DFT-PBEsol predicts that MgZnSn2O6 (space group R3) (at 4 GPa) has a lattice constant a of 5.261 Å, a lattice constant c of 13.93 Å, a volumetric mass density of 6.314 g/cm^3, a nearest-neighbor distance averaged over all atoms of 2.024 Å, a minimum first-shell distance around Mg of 2.033 Å and a longest Mg bond length in the first coordination shell of 2.156 Å.

DFT (r2SCAN) predicts that monoclinic dicopper tin trisulfide (space group Cm) (+2% [100] uniaxial strain) has a lattice constant a of 6.797 Å, a lattice parameter b of 11.42 Å, a lattice constant c of 6.652 Å, a volumetric mass density of 4.689 g/cm^3, a nearest-neighbor distance averaged over all atoms of 2.309 Å and a minimum first-shell distance around S of 2.250 Å. In the lab, unstrained Cu2SnS3 (ZnS type, F-43m) shows a density of 4.74 g/cm³ (X-ray).

DFT-PBEsol predicts that orthorhombic aluminum tantalate (space group Cmc21) ((001) plane strained biaxially by +0.75%) has a lattice constant a of 3.646 Å, a lattice parameter b of 16.05 Å, a lattice constant c of 4.890 Å, a volumetric mass density of 6.310 g/cm^3, a nearest-neighbor distance averaged over all atoms of 1.841 Å and a minimum first-shell distance around Ta of 1.818 Å. As measured, unstrained AlTaO4 (alumotantite, Pbcn) has a density of 7.47 g/cm³.

DFT-PBEsol predicts that cubic GeFe2O4 (space group Fd-3m) has a lattice constant a of 8.342 Å, a volumetric mass density of 5.682 g/cm^3, a nearest-neighbor distance averaged over all atoms of 1.875 Å, a minimum first-shell distance around Ge of 1.786 Å and a longest Ge bond length in the first coordination shell of 1.786 Å. Experiment gives it a = 8.411 Å (spinel) and a density of 5.51 g/cm³ (spinel, X-ray density, natural brunogeierite).